LAK on r2SCAN geometries predicts that a Ga atom (bonded to 4 O; 3.65 Å from the defect) at interstitial H (charge -1; as a hydroxyl; nearest metals Ga at 2.3 Å, Zn at 2.4 Å, Zn at 2.5 Å, Zn at 2.6 Å and In at 2.6 Å) in InGaZnO4 (amorphous, quench rate = 3 K/ps) (remark: such values missed their lab check; a learned potential made the glass; it may ionize in a larger cell; metals trap two of the electrons, and in HSE06 such forms are almost never as stable as charge +1) has a ⁷¹Ga QCC (C_Q) of 10.9 MHz.
HSE gives an O vacancy holding one H (charge 0; as H on metal; the missing O was bonded to 2 In and 1 Ga; nearest metals In at 1.7 Å, Ga at 2.0 Å, In at 2.2 Å, Zn at 3.8 Å and In at 3.9 Å) in amorphous mixed oxide of indium, gallium and zinc in the atomic proportions 2:1:1 (remark: not checked against measurements; a learned potential made the glass; it may ionize in a larger cell) a relative energy referenced to the average of the two adjacent charge states (if positive, not stable at any Fermi level) of 0.83 eV.
GGA-PBEsol gives the band of the antisymmetric Mo-C stretch of C bonded to Mo and O (3 modes per cell) at the reacting site after the step Mo(CO)6 → Mo(CO)5* + CO* on Cu(111) (clean) (0.9 nm² cell) (remark: the product may have lower forms) a mean length of the bonds involved in the stretch of 2.049 Å.
harmonic transition-state theory on RPBE//rev-vdW-DF2 predicts that the reaction N2H4* → NH2NH* + H* on Rh(111) precovered with 1.9 (EtCp) per nm² (1.57 nm² cell) has a log10 of the forward rate constant in s⁻¹ at 200 °C of 2.1, a log10 of the forward rate constant in s⁻¹ at 300 °C of 3.9, a log10 of the forward rate constant in s⁻¹ at 400 °C of 5.1 and a common logarithm of the rate constant of the back reaction in s⁻¹ per site, at 300 °C and unit coverages of 3.2.